Computed values

compound & symmetry & theory & result \\
\hline
cubic NaCu3S2 (sodium copper sulfide) & Fd-3m, No. 227 & DFT-HSE06 & calculated direct gap Eg^dir 2.40 eV \\
monoclinic NaSbS2 & C2/c, No. 15 & DD-r2SCANH with spin-orbit coupling & minimum direct energy gap less the fundamental gap with the dielectric-dependent hybrid DD-r²SCANH 0.00 eV \\
U2OsC2 & I4/mmm & DFT-r2SCAN & formation energy -0.29 eV per atom \\
trigonal LiYSe2 (lithium yttrium selenide) & P3m1, No. 156 & an independent-particle absorption spectrum (r2SCAN+rVV10, shifted to HSE06's gap) & electronic contribution to the relative permittivity at the independent-particle level 5.96; Δn(ω→0) in the IPA 0.091; n(0) (IPA) 2.44; spread of the absorption onset energy E_onset between polarisations 0.26 eV; calculated blueshift of the optical absorption onset from the electronic band gap 2.24 eV \\